Computed values

Al3As2Sb (space group P3m1), -3% biaxial strain in the (11-20) plane
functional: PET-OMat-S+D3(BJ) (machine-learned potential)
lowest optical phonon frequency at Γ (imaginary shown as negative): 39.49 1/cm

Li2GaPTe (space group #123)
functional: PBEsol
lowest optical phonon frequency at Γ (imaginary shown as negative): 32.10 1/cm

C15 ZrZn2, P = 5 GPa
functional: MACE-MPA-0 (machine-learned potential)
lowest optical phonon frequency at Γ (imaginary shown as negative): 108.2 1/cm

MoTi3Nb2N6 (space group #123)
functional: PET-OMat-S (machine-learned potential)
lowest optical phonon frequency at Γ (imaginary shown as negative): -207.6 1/cm

ordered Cd0.25Zn0.75O (space group #115)
functional: MACE-MPA-0 (machine-learned potential)
lowest optical phonon frequency at Γ (imaginary shown as negative): 66.23 1/cm

ordered W0.5Mo0.5Se2 (space group #187), +2.25% (0001) biaxial strain
functional: GFN1-xTB (tight binding)
lowest optical phonon frequency at Γ (imaginary shown as negative): 17.44 1/cm

BaZrO2I2 (space group #99)
functional: SevenNet-0+D3(BJ) (machine-learned potential)
lowest optical phonon frequency at Γ (imaginary shown as negative): 43.63 1/cm

InGa2AlAs4 (space group #115), -1.2% [100] uniaxial strain
functional: PET-OMAD-S+D3(BJ) (machine-learned potential)
lowest optical phonon frequency at Γ (imaginary shown as negative): 45.88 1/cm